First-principles data

compound & symmetry & functional & remark & result \\
\hline
Cu₃NbTe₂Se₂ & Cmm2 & r2SCAN & - & κ_ph,a (300 K, r2SCAN BTE) 4.98 W m-1 K-1; κ_L along b at 300 K (r2SCAN, phonon BTE) 4.93 W m-1 K-1; κ_L,c(300 K) from DFT (r2SCAN) + phonon BTE 4.60 W m-1 K-1; Λ at κ_cum/κ_L = 0.5 (r2SCAN phonon BTE, 300 K) 76.0 nm; isotopically pure average lattice thermal conductivity at 300 K (r2SCAN, BTE) 4.91 W m-1 K-1; four-phonon scattering fraction for heat-carrying modes at 300 K from the Boltzmann transport equation with r2SCAN 8.7 % \\
ZnHfN₂ & P3m1 & r2SCAN & - & κ_ph,a (300 K, r2SCAN BTE) 9.46 W m-1 K-1; κ_L along b at 300 K (r2SCAN, phonon BTE) 9.46 W m-1 K-1; κ_L,c(300 K) from DFT (r2SCAN) + phonon BTE 6.99 W m-1 K-1; Λ at κ_cum/κ_L = 0.5 (r2SCAN phonon BTE, 300 K) 32.6 nm; isotopically pure average lattice thermal conductivity at 300 K (r2SCAN, BTE) 8.75 W m-1 K-1; four-phonon scattering fraction for heat-carrying modes at 300 K from the Boltzmann transport equation with r2SCAN 9.1 % \\
CsGdBeTe3 & Cmcm & r2SCAN & without scattering by spins & κ_ph,a (300 K, r2SCAN BTE) 1.19 W m-1 K-1; κ_L along b at 300 K (r2SCAN, phonon BTE) 0.32 W m-1 K-1; κ_L,c(300 K) from DFT (r2SCAN) + phonon BTE 0.65 W m-1 K-1; isotopically pure average lattice thermal conductivity at 300 K (r2SCAN, BTE) 0.73 W m-1 K-1; lattice thermal conductivity along the most conductive direction at 300 K (BTE, r2SCAN) 1.19 W m-1 K-1 \\
CdSiSb2 & I-42d & r2SCAN+rVV10 & - & κ_ph,a (300 K, r2SCAN BTE) 6.10 W m-1 K-1; κ_L along b at 300 K (r2SCAN, phonon BTE) 6.10 W m-1 K-1; κ_L,c(300 K) from DFT (r2SCAN) + phonon BTE 5.45 W m-1 K-1; Λ at κ_cum/κ_L = 0.5 (r2SCAN phonon BTE, 300 K) 175.4 nm; isotopically pure average lattice thermal conductivity at 300 K (r2SCAN, BTE) 5.98 W m-1 K-1; four-phonon scattering fraction for heat-carrying modes at 300 K from the Boltzmann transport equation with r2SCAN 20.2 % \\
Sc2TeO6 & P212121 & r2SCAN & - & κ_ph,a (300 K, r2SCAN BTE) 6.26 W m-1 K-1; κ_L along b at 300 K (r2SCAN, phonon BTE) 6.51 W m-1 K-1; κ_L,c(300 K) from DFT (r2SCAN) + phonon BTE 6.02 W m-1 K-1; Λ at κ_cum/κ_L = 0.5 (r2SCAN phonon BTE, 300 K) 46.3 nm; isotopically pure average lattice thermal conductivity at 300 K (r2SCAN, BTE) 6.33 W m-1 K-1; four-phonon scattering fraction for heat-carrying modes at 300 K from the Boltzmann transport equation with r2SCAN 2.2 % \\
Te2SO7 & Pmn21 & r2SCAN+rVV10 & - & κ_ph,a (300 K, r2SCAN BTE) 1.64 W m-1 K-1; κ_L along b at 300 K (r2SCAN, phonon BTE) 1.49 W m-1 K-1; κ_L,c(300 K) from DFT (r2SCAN) + phonon BTE 2.09 W m-1 K-1; Λ at κ_cum/κ_L = 0.5 (r2SCAN phonon BTE, 300 K) 15.6 nm; isotopically pure average lattice thermal conductivity at 300 K (r2SCAN, BTE) 1.75 W m-1 K-1; four-phonon scattering fraction for heat-carrying modes at 300 K from the Boltzmann transport equation with r2SCAN 15.0 % \\
SnAsS & P1̄ & r2SCAN+rVV10 & - & κ_ph,a (300 K, r2SCAN BTE) 2.59 W m-1 K-1; κ_L along b at 300 K (r2SCAN, phonon BTE) 6.26 W m-1 K-1; κ_L,c(300 K) from DFT (r2SCAN) + phonon BTE 2.23 W m-1 K-1; Λ at κ_cum/κ_L = 0.5 (r2SCAN phonon BTE, 300 K) 21.1 nm; isotopically pure average lattice thermal conductivity at 300 K (r2SCAN, BTE) 3.37 W m-1 K-1; four-phonon scattering fraction for heat-carrying modes at 300 K from the Boltzmann transport equation with r2SCAN 14.5 % \\
Na₂BeSiO₄ & P2₁/c & r2SCAN & - & κ_ph,a (300 K, r2SCAN BTE) 4.77 W m-1 K-1; κ_L along b at 300 K (r2SCAN, phonon BTE) 4.22 W m-1 K-1; κ_L,c(300 K) from DFT (r2SCAN) + phonon BTE 4.04 W m-1 K-1; Λ at κ_cum/κ_L = 0.5 (r2SCAN phonon BTE, 300 K) 25.5 nm; isotopically pure average lattice thermal conductivity at 300 K (r2SCAN, BTE) 4.35 W m-1 K-1; four-phonon scattering fraction for heat-carrying modes at 300 K from the Boltzmann transport equation with r2SCAN 12.5 % \\
wurtzite-derived ZnSiN₂ & - & r2SCAN & - & κ_ph,a (300 K, r2SCAN BTE) 50.73 W m-1 K-1; κ_L along b at 300 K (r2SCAN, phonon BTE) 52.18 W m-1 K-1; κ_L,c(300 K) from DFT (r2SCAN) + phonon BTE 60.24 W m-1 K-1; Λ at κ_cum/κ_L = 0.5 (r2SCAN phonon BTE, 300 K) 701.4 nm; isotopically pure average lattice thermal conductivity at 300 K (r2SCAN, BTE) 56.23 W m-1 K-1; four-phonon scattering fraction for heat-carrying modes at 300 K from the Boltzmann transport equation with r2SCAN 3.6 % \\
Nd₂GeBr₂ & P3̄m1 & r2SCAN+rVV10 & - & κ_ph,a (300 K, r2SCAN BTE) 7.36 W m-1 K-1; κ_L along b at 300 K (r2SCAN, phonon BTE) 7.36 W m-1 K-1; κ_L,c(300 K) from DFT (r2SCAN) + phonon BTE 1.00 W m-1 K-1; Λ at κ_cum/κ_L = 0.5 (r2SCAN phonon BTE, 300 K) 38.8 nm; isotopically pure average lattice thermal conductivity at 300 K (r2SCAN, BTE) 5.36 W m-1 K-1; four-phonon scattering fraction for heat-carrying modes at 300 K from the Boltzmann transport equation with r2SCAN 9.7 % \\
pyrite-type GeN₂ & - & r2SCAN & - & κ_ph,a (300 K, r2SCAN BTE) 77.26 W m-1 K-1; κ_L along b at 300 K (r2SCAN, phonon BTE) 77.26 W m-1 K-1; κ_L,c(300 K) from DFT (r2SCAN) + phonon BTE 77.26 W m-1 K-1; Λ at κ_cum/κ_L = 0.5 (r2SCAN phonon BTE, 300 K) 397.5 nm; isotopically pure average lattice thermal conductivity at 300 K (r2SCAN, BTE) 85.58 W m-1 K-1; four-phonon scattering fraction for heat-carrying modes at 300 K from the Boltzmann transport equation with r2SCAN 1.7 % \\
BiSe₂ & C2/m & r2SCAN+D4 & - & κ_ph,a (300 K, r2SCAN BTE) 1.12 W m-1 K-1; κ_L along b at 300 K (r2SCAN, phonon BTE) 2.06 W m-1 K-1; κ_L,c(300 K) from DFT (r2SCAN) + phonon BTE 0.78 W m-1 K-1; four-phonon scattering fraction for heat-carrying modes at 300 K from the Boltzmann transport equation with r2SCAN 11.5 %; Λ at κ_cum/κ_L = 0.5 (r2SCAN phonon BTE, 300 K) 16.2 nm; isotopically pure average lattice thermal conductivity at 300 K (r2SCAN, BTE) 1.23 W m-1 K-1 \\
Ba₄Bi₂O & I4mm & r2SCAN+rVV10 & - & κ_ph,a (300 K, r2SCAN BTE) 1.61 W m-1 K-1; κ_L along b at 300 K (r2SCAN, phonon BTE) 1.61 W m-1 K-1; κ_L,c(300 K) from DFT (r2SCAN) + phonon BTE 0.79 W m-1 K-1; Λ at κ_cum/κ_L = 0.5 (r2SCAN phonon BTE, 300 K) 15.3 nm; isotopically pure average lattice thermal conductivity at 300 K (r2SCAN, BTE) 1.33 W m-1 K-1; four-phonon scattering fraction for heat-carrying modes at 300 K from the Boltzmann transport equation with r2SCAN 12.0 % \\
ordered AlAs₀.₈₇₅P₀.₁₂₅ & F4̄3m & r2SCAN+rVV10 & - & κ_ph,a (300 K, r2SCAN BTE) 64.57 W m-1 K-1; κ_L along b at 300 K (r2SCAN, phonon BTE) 64.57 W m-1 K-1; κ_L,c(300 K) from DFT (r2SCAN) + phonon BTE 64.57 W m-1 K-1; Λ at κ_cum/κ_L = 0.5 (r2SCAN phonon BTE, 300 K) 495.5 nm; isotopically pure average lattice thermal conductivity at 300 K (r2SCAN, BTE) 64.57 W m-1 K-1; four-phonon scattering fraction for heat-carrying modes at 300 K from the Boltzmann transport equation with r2SCAN 11.1 % \\
Al₂SiSe & I4̄2d & r2SCAN & - & κ_ph,a (300 K, r2SCAN BTE) 18.38 W m-1 K-1; κ_L along b at 300 K (r2SCAN, phonon BTE) 18.38 W m-1 K-1; κ_L,c(300 K) from DFT (r2SCAN) + phonon BTE 17.38 W m-1 K-1; Λ at κ_cum/κ_L = 0.5 (r2SCAN phonon BTE, 300 K) 118.8 nm; isotopically pure average lattice thermal conductivity at 300 K (r2SCAN, BTE) 18.89 W m-1 K-1; four-phonon scattering fraction for heat-carrying modes at 300 K from the Boltzmann transport equation with r2SCAN 7.6 % \\
BaLa₂PdO₅ & P4/mbm & r2SCAN & - & κ_ph,a (300 K, r2SCAN BTE) 2.58 W m-1 K-1; κ_L along b at 300 K (r2SCAN, phonon BTE) 2.58 W m-1 K-1; κ_L,c(300 K) from DFT (r2SCAN) + phonon BTE 2.58 W m-1 K-1; Λ at κ_cum/κ_L = 0.5 (r2SCAN phonon BTE, 300 K) 5.4 nm; isotopically pure average lattice thermal conductivity at 300 K (r2SCAN, BTE) 2.59 W m-1 K-1; four-phonon scattering fraction for heat-carrying modes at 300 K from the Boltzmann transport equation with r2SCAN 12.6 % \\